Q: What does r2SCAN give for KLiNb2O6 [R32] (at 8 GPa)?
A: The theoretical band gap is 2.51 eV.

Q: What does LDA give for LaSe [Fm-3m] (on the lattice of LaS) (remark: without LO-TO splitting)?
A: The highest zone-center phonon frequency is 231 cm-1.

Task: estimate the LDA result for HfCl [R-3m].
Answer: density of states at the Fermi level 0.242 states/eV per atom and mean Fermi velocity 2.618 10⁵ m/s

Task: estimate the r2SCAN result for SrBiNO2 [I4/mcm] (at 5 GPa) (remark: doubtful).
Answer: density of states within about 0.2 eV of the Fermi level 0.286 states/eV per atom